{"formula": "cubic RhAl (rhodium aluminide)", "sg": "Pm-3m", "case": "fluorine interstitial migration", "xc": "r2SCAN+rVV10 on rescaled r2SCAN geometries", "remark": "not checked against measurements", "migration energy for three-dimensional diffusion excluding zero-point energy [eV]": 0.62, "activation energy for three-dimensional migration including r2SCAN zero-point energy [eV]": 0.61}
{"formula": "Ir", "sg": "Fm-3m", "case": "Br migration by the interstitial mechanism", "xc": "RPBE on rescaled r2SCAN geometries", "remark": "not checked against measurements; the small cell strains the interstitial, raising its energy; the small cell strains the saddle, raising its energy", "migration energy for three-dimensional diffusion excluding zero-point energy [eV]": 1.17, "activation energy for three-dimensional migration including r2SCAN zero-point energy [eV]": 1.14}